First-principles data

* fingerite (Cu₁₁V₆O₂₆): derived from Berry phases for the Born charges (r2SCAN+U) largest principal value of Z*(V) 4.85 e
* SrV₄O₉ (P4/n): derived from Berry phases for the Born charges (r2SCAN+U) largest principal value of Z*(V) 3.73 e
* CaVO2 (R-3m): derived from Berry phases for the Born charges (r2SCAN+U) largest principal value of Z*(V) 1.89 e
* calcite-type vanadium borate (R-3c): derived from Berry phases for the Born charges (r2SCAN+U) largest principal value of Z*(V) 3.80 e
* NiVO₃ (P-1): derived from Berry phases for the Born charges (r2SCAN+U) largest principal value of Z*(V) 6.24 e
* Ba₂VO₄ (P2₁/c): derived from Berry phases for the Born charges (r2SCAN+U) largest principal value of Z*(V) 4.08 e
* ScV₂O₆ (Cm): derived from Berry phases for the Born charges (r2SCAN+U) largest principal value of Z*(V) 7.52 e
* NaV₂O₄ (Pmmn): derived from Berry phases for the Born charges (r2SCAN+U) largest principal value of Z*(V) 8.71 e